| compound | space group | theory | result |
|---|---|---|---|
| Mg2CuIn | No. 139 | DFT-r2SCAN | Cu NQCC (absolute value) 4.99 MHz; highest pure quadrupole resonance frequency of copper 2.49 MHz; V_zz(In) -2.01 ×10²¹ V/m²; (V_xx − V_yy)/V_zz at the In site 0.00; In NQCC (absolute value) 37.5 MHz; highest pure quadrupole resonance frequency of indium 6.25 MHz |
| VGeSb | No. 129 | DFT-r2SCAN | Ge NQCC (absolute value) 50.9 MHz; highest pure quadrupole resonance frequency of germanium 8.48 MHz; V_zz(Sb) 4.59 ×10²¹ V/m²; (V_xx − V_yy)/V_zz at the Sb site 0.00; Sb NQCC (absolute value) 60.3 MHz; highest pure quadrupole resonance frequency of antimony 18.1 MHz |
| Ba2Bi4Sb | No. 139 | r²SCAN+rVV10 | Bi NQCC (absolute value) 749 MHz; highest pure quadrupole resonance frequency of bismuth 117 MHz; V_zz(Sb) 32.6 ×10²¹ V/m²; (V_xx − V_yy)/V_zz at the Sb site 0.00; Sb NQCC (absolute value) 428 MHz; highest pure quadrupole resonance frequency of antimony 128 MHz |
| CuC5NH3I4 | No. 2 | r²SCAN+rVV10 | N NQCC (absolute value) 3.25 MHz; highest pure quadrupole resonance frequency of nitrogen 2.61 MHz |
| Ag4Ga2Al | No. 2 | DFT-r2SCAN | Al NQCC (absolute value) 4.09 MHz; highest pure quadrupole resonance frequency of aluminum 1.11 MHz |
| Ba2Al7Ge | No. 115 | DFT-r2SCAN | Ge NQCC (absolute value) 51.2 MHz; highest pure quadrupole resonance frequency of germanium 8.53 MHz |
| KNaZnCl4 | No. 11 | r²SCAN+rVV10 | Na NQCC (absolute value) 1.05 MHz; highest pure quadrupole resonance frequency of sodium 0.595 MHz; V_zz(Zn) 1.58 ×10²¹ V/m²; (V_xx − V_yy)/V_zz at the Zn site 0.76; Zn NQCC (absolute value) 4.67 MHz; highest pure quadrupole resonance frequency of zinc 1.29 MHz |
| Ba4Sm2Cu2O9 | No. 118 | r²SCAN+U | Cu NQCC (absolute value) 34.3 MHz; highest pure quadrupole resonance frequency of copper 17.2 MHz |
| C14H18BrNOS | No. 4 | r²SCAN+rVV10 | N NQCC (absolute value) 3.83 MHz; highest pure quadrupole resonance frequency of nitrogen 3.14 MHz; V_zz(S) -22.6 ×10²¹ V/m²; (V_xx − V_yy)/V_zz at the S site 0.70; S NQCC (absolute value) 37.9 MHz; highest pure quadrupole resonance frequency of sulfur 20.4 MHz |
| BaScSe2F | No. 123 | DFT-r2SCAN | Sc NQCC (absolute value) 10.0 MHz; highest pure quadrupole resonance frequency of scandium 2.15 MHz; V_zz(Se) 5.33 ×10²¹ V/m²; (V_xx − V_yy)/V_zz at the Se site 0.85; V_zz(F) 5.91 ×10²¹ V/m²; (V_xx − V_yy)/V_zz at the F site 0.00 |
| FrFeS2 | No. 15 | r²SCAN+rVV10 | S NQCC (absolute value) 7.85 MHz; highest pure quadrupole resonance frequency of sulfur 3.94 MHz |
| Zr2NbGe2 | P4/mbm | DFT-r2SCAN | Nb NQCC (absolute value) 5.17 MHz; highest pure quadrupole resonance frequency of niobium 0.861 MHz; V_zz(Ge) 7.30 ×10²¹ V/m²; (V_xx − V_yy)/V_zz at the Ge site 0.32; Ge NQCC (absolute value) 34.6 MHz; highest pure quadrupole resonance frequency of germanium 5.72 MHz |
| Cs2Cu2US4 | No. 12 | r²SCAN+rVV10 | Cu NQCC (absolute value) 7.46 MHz; highest pure quadrupole resonance frequency of copper 3.76 MHz |
| Zr3Ni2AuAl3 | No. 189 | DFT-r2SCAN | Ni NQCC (absolute value) 4.38 MHz; highest pure quadrupole resonance frequency of nickel 2.19 MHz; V_zz(Al) -0.88 ×10²¹ V/m²; (V_xx − V_yy)/V_zz at the Al site 0.54; Al NQCC (absolute value) 3.11 MHz; highest pure quadrupole resonance frequency of aluminum 0.887 MHz |
| TaNi3Zn2 | No. 123 | DFT-r2SCAN | Zn NQCC (absolute value) 0.251 MHz; highest pure quadrupole resonance frequency of zinc 0.075 MHz |
| TiCu4ZnAl2 | No. 123 | DFT-r2SCAN | Cu NQCC (absolute value) 6.59 MHz; highest pure quadrupole resonance frequency of copper 3.29 MHz; V_zz(Zn) 2.61 ×10²¹ V/m²; (V_xx − V_yy)/V_zz at the Zn site 0.00; Zn NQCC (absolute value) 7.70 MHz; highest pure quadrupole resonance frequency of zinc 2.31 MHz |
| HfTiPd4Zn2 | No. 123 | DFT-r2SCAN | Ti NQCC (absolute value) 1.76 MHz; highest pure quadrupole resonance frequency of titanium 0.376 MHz; V_zz(Pd) 0.81 ×10²¹ V/m²; (V_xx − V_yy)/V_zz at the Pd site 0.72; Pd NQCC (absolute value) 12.9 MHz; highest pure quadrupole resonance frequency of palladium 3.58 MHz |
| MgTi2Pt4Zn | R-3m | DFT-r2SCAN | Ti NQCC (absolute value) 1.80 MHz; highest pure quadrupole resonance frequency of titanium 0.386 MHz; V_zz(Zn) -0.24 ×10²¹ V/m²; (V_xx − V_yy)/V_zz at the Zn site 0.00; Zn NQCC (absolute value) 0.706 MHz; highest pure quadrupole resonance frequency of zinc 0.212 MHz |
| YRhIr2B | P4/mmm | DFT-r2SCAN | B NQCC (absolute value) 0.373 MHz; highest pure quadrupole resonance frequency of boron 0.187 MHz |
| RbSb(SO4)F2 | No. 33 | DFT-r2SCAN | Sb NQCC (absolute value) 488 MHz; highest pure quadrupole resonance frequency of antimony 145 MHz; V_zz(S) -3.21 ×10²¹ V/m²; (V_xx − V_yy)/V_zz at the S site 0.63; S NQCC (absolute value) 5.38 MHz; highest pure quadrupole resonance frequency of sulfur 2.86 MHz |
| Ba2SrMg3 | No. 123 | DFT-r2SCAN | Sr NQCC (absolute value) 11.5 MHz; highest pure quadrupole resonance frequency of strontium 1.91 MHz |
| NiCuSn | No. 131 | DFT-r2SCAN | Cu NQCC (absolute value) 31.5 MHz; highest pure quadrupole resonance frequency of copper 17.9 MHz; V_zz(Sn) 33.9 ×10²¹ V/m²; (V_xx − V_yy)/V_zz at the Sn site 0.31 |
| Rb3NaBe2H8 | No. 164 | DFT-r2SCAN | Be NQCC (absolute value) 0.252 MHz; highest pure quadrupole resonance frequency of beryllium 0.126 MHz |
| Ca8PdGa2 | No. 12 | DFT-r2SCAN | Ga NQCC (absolute value) 20.3 MHz; highest pure quadrupole resonance frequency of gallium 10.6 MHz |
| RbKSiSeS2 | No. 12 | r²SCAN+rVV10 | K NQCC (absolute value) 1.84 MHz; highest pure quadrupole resonance frequency of potassium 0.922 MHz; V_zz(Si) -3.34 ×10²¹ V/m²; (V_xx − V_yy)/V_zz at the Si site 0.75; V_zz(Se) 29.9 ×10²¹ V/m²; (V_xx − V_yy)/V_zz at the Se site 0.14 |
| SrZn2In2 | No. 139 | DFT-r2SCAN | Zn NQCC (absolute value) 6.90 MHz; highest pure quadrupole resonance frequency of zinc 2.07 MHz; V_zz(In) -7.78 ×10²¹ V/m²; (V_xx − V_yy)/V_zz at the In site 0.00; In NQCC (absolute value) 145 MHz; highest pure quadrupole resonance frequency of indium 24.2 MHz |
| K2LiInBr6 | No. 14 | r²SCAN+rVV10 | Li NQCC (absolute value) 0.012 MHz; highest pure quadrupole resonance frequency of lithium 0.007 MHz; V_zz(In) 1.04 ×10²¹ V/m²; (V_xx − V_yy)/V_zz at the In site 0.25; In NQCC (absolute value) 19.4 MHz; highest pure quadrupole resonance frequency of indium 3.22 MHz |
| BiFeSbO6 | P312 | r²SCAN+U | O NQCC (absolute value) 6.27 MHz; highest pure quadrupole resonance frequency of oxygen 1.77 MHz |
| SrZn(AsO4)(OH) | P212121 | DFT-r2SCAN | Zn NQCC (absolute value) 28.9 MHz; highest pure quadrupole resonance frequency of zinc 8.53 MHz; V_zz(H) 3.59 ×10²¹ V/m²; (V_xx − V_yy)/V_zz at the H site 0.03; H NQCC (absolute value) 0.248 MHz; highest pure quadrupole resonance frequency of hydrogen 0.188 MHz |
| Ac3Mg2TaO9 | P-3m1 | DFT-r2SCAN | Ta NQCC (absolute value) 315 MHz; highest pure quadrupole resonance frequency of tantalum 67.5 MHz |
| CrGePO | No. 129 | DFT-r2SCAN | Ge NQCC (absolute value) 13.5 MHz; highest pure quadrupole resonance frequency of germanium 2.24 MHz; V_zz(P) -4.63 ×10²¹ V/m²; (V_xx − V_yy)/V_zz at the P site 0.08; V_zz(O) -5.68 ×10²¹ V/m²; (V_xx − V_yy)/V_zz at the O site 0.04 |
| VCrPt3 | C2/c | DFT-r2SCAN | Cr NQCC (absolute value) 3.51 MHz; highest pure quadrupole resonance frequency of chromium 1.92 MHz |